Calculated properties

nickel hexathiohypodiphosphate (NiPS₃) (C2/m, #12), neutral S antisite on the P site (SP), 30-atom cell / PBE+D3(BJ) / average outward breathing displacement of the defect's nearest neighbours 0.098 Å / largest displacement magnitude among host-lattice atoms 0.350 Å
rock-salt yttrium monoantimonide(0 0 1) slab, 12.2 Å film / DFT-PBEsol / average DOS within approximately ±0.2 eV of the Fermi level 0.133 states/eV per atom
CuSnO2 (P4mm), sheet, 2 layers / PBE+D3(BJ) / energy of cleavage 0.4 J/m^2
ScInGaAlO6 (R3) / DFT-PBE / In₂GaAlO₆–Sc₂GaAlO₆ mixing energy (R3 endmembers as reference) 1.875 meV/atom
triiron aluminide (Fe₃Al), film, in (110) orientation,, about 8 Å thick, with Ru for the outermost Fe / DFT-PBE / nearest-neighbor distance averaged over all atoms 2.507 Å / thickness d from the bottommost to the topmost atom 7.195 Å / distance from a substituted site to the nearest host atom in the film 2.530 Å
Cu₃AgO₂ (R-3m, #166) / DFT (r2SCAN) (remark: doubtful: the cell and its end members may not have kept one structure) / Cu₂O–Ag₂O mixing energy (Pn-3m endmembers as reference) -35.15 meV/atom
V2CN (P4/mmm) / rSCAN / average DOS within approximately ±0.4 eV of the Fermi level 0.639 states/eV per atom
diplatinum silicide (Pt₂Si) (I4/mmm, #139), (1 0 0) surface plane, 7.9 Å film / PET-OMat-S (machine-learned potential) / γ_surf 1.5 J/m^2
CdCl2 (R-3m), sheet, 5 layers / MACE-MPA-0+D3(BJ) (machine-learned potential) / energy of cleavage 0.2 J/m^2
Te₁₁Se (P1, #1), neutral Se antisite on the Te site (SeTe) (site 1 of 6), 36-atom cell, Te-rich / DFT (r2SCAN) (remark: doubtful: it includes the strain energy of another functional's geometry) / formation energy -0.6 eV
Hf3Ti2N5 (C2/m), (100) surface, 13.6 Å film / DFT-PBE / average DOS within approximately ±0.2 eV of the Fermi level 0.479 states/eV per atom
ordered ScIn₀.₅Ga₀.₅O₃ (Cm, #8), F-on-O substitution (FO) (next to 1 Ga), 1 in 18 / HSEsol / calculated largest energy gap near the Fermi level 3.040 eV / calculated occupied-unoccupied gap 0.581 eV / total spin magnetic moment of the cell 1 μ_B / maximum atom-resolved spin moment 0.179 μ_B